{"formula": "B1 Mg2 Pt4", "sg": "Cmmm", "case": "at 3 GPa", "xc": "WC", "D(E) averaged from about 0.2 eV below to about 0.2 eV above EF [states/eV per atom]": 0.296}
{"formula": "Ge1 Ir2 Ru1", "sg": "Fm-3m", "xc": "TM", "D(E) averaged from about 0.2 eV below to about 0.2 eV above EF [states/eV per atom]": 1.484, "avg. Fermi velocity vF [10⁵ m/s]": 2.380, "spin polarization near the Fermi level [%]": -36.69, "largest local spin magnetic moment μ_spin [Bohr magnetons]": 0.914}
{"formula": "Ru2B3", "sg": "P63/mmc", "xc": "vdW-DF-cx", "D(E) averaged from about 0.2 eV below to about 0.2 eV above EF [states/eV per atom]": 0.208}
{"formula": "CaRhFeAsP", "sg": "Imm2", "case": "+1.5% shear strain between [010] and [001]", "xc": "LDA", "remark": "doubtful: it relaxed to a cell whose proportions differ from the given one's by over 8%", "D(E) averaged from about 0.2 eV below to about 0.2 eV above EF [states/eV per atom]": 0.474, "strain energy per atom [meV atom⁻¹]": 0.715, "τ_shear [GPa]": 1.003}
{"formula": "VSi2", "sg": "I4/mmm", "xc": "r2SCAN", "D(E) averaged from about 0.2 eV below to about 0.2 eV above EF [states/eV per atom]": 0.378, "avg. Fermi velocity vF [10⁵ m/s]": 5.409, "arithmetic mean of the Voigt and Reuss shear moduli [GPa]": 138.7, "VRH-averaged elastic modulus E [GPa]": 333.2, "elastic modulus C11 [GPa]": 258.2, "elastic modulus C12 [GPa]": 176.6, "experiment": "VSi2 (P6222): shear modulus = 142 GPa, Young's modulus = 331 GPa"}
{"formula": "Cd4 Se4 Sn1 Te1", "sg": "R3m", "xc": "BEEF-vdW", "D(E) averaged from about 0.2 eV below to about 0.2 eV above EF [states/eV per atom]": 0.137}
{"formula": "Cu1 Se1", "sg": "R3m", "xc": "HSE06", "D(E) averaged from about 0.2 eV below to about 0.2 eV above EF [states/eV per atom]": 0.595}
{"formula": "Fe2 Hf1", "sg": "Fd-3m", "case": "spins parallel", "xc": "r2SCAN+SOC", "D(E) averaged from about 0.2 eV below to about 0.2 eV above EF [states/eV per atom]": 0.487, "largest local spin magnetic moment μ_spin [Bohr magnetons]": 2.227, "magnitude of the largest atomic orbital magnetic moment [Bohr magnetons]": 0.042}
{"formula": "V4Mn5", "sg": "I4/mmm", "xc": "PBEsol", "D(E) averaged from about 0.2 eV below to about 0.2 eV above EF [states/eV per atom]": 0.974}
{"formula": "MnB4", "sg": "Immm", "case": "+4.5% shear strain between [001] and [100]", "xc": "PBEsol", "D(E) averaged from about 0.2 eV below to about 0.2 eV above EF [states/eV per atom]": 0.157, "spin polarization near the Fermi level [%]": -11.16, "largest local spin magnetic moment μ_spin [Bohr magnetons]": 0.553, "strain energy per atom [meV atom⁻¹]": 11.11, "τ_shear [GPa]": 10.91}
{"formula": "S2 Sn1 Te2 Ti1", "sg": "P-3m1", "xc": "PBEsol", "remark": "doubtful", "D(E) averaged from about 0.2 eV below to about 0.2 eV above EF [states/eV per atom]": 0.677}
{"formula": "nickeline (NiAs)", "sg": "P63/mmc", "case": "+1.5% biaxial strain in the (10-10) plane", "xc": "WC", "D(E) averaged from about 0.2 eV below to about 0.2 eV above EF [states/eV per atom]": 0.573, "avg. Fermi velocity vF [10⁵ m/s]": 5.462, "strain energy per atom [meV atom⁻¹]": 3.395, "half-trace of the in-plane stress tensor (compression negative) [GPa]": 2.789}
{"formula": "Hf2PdSi2", "sg": "P4/mbm", "xc": "rev-vdW-DF2", "D(E) averaged from about 0.2 eV below to about 0.2 eV above EF [states/eV per atom]": 0.358}
{"formula": "FeMnO3", "sg": "P21/m", "case": "at 4 GPa", "xc": "LDA", "D(E) averaged from about 0.2 eV below to about 0.2 eV above EF [states/eV per atom]": 0.452, "spin polarization near the Fermi level [%]": -78.00, "largest local spin magnetic moment μ_spin [Bohr magnetons]": 3.635}
{"formula": "CmO2", "sg": "Fm-3m", "case": "-1.5% biaxial strain in the (111) plane", "xc": "EV93", "remark": "doubtful", "D(E) averaged from about 0.2 eV below to about 0.2 eV above EF [states/eV per atom]": 0.654, "avg. Fermi velocity vF [10⁵ m/s]": 1.944, "spin polarization near the Fermi level [%]": 100}
{"formula": "Ba1 Ge2 Ni1", "sg": "Cmcm", "case": "on the lattice of CaNiGe2", "xc": "r2SCAN+rVV10", "D(E) averaged from about 0.2 eV below to about 0.2 eV above EF [states/eV per atom]": 0.524}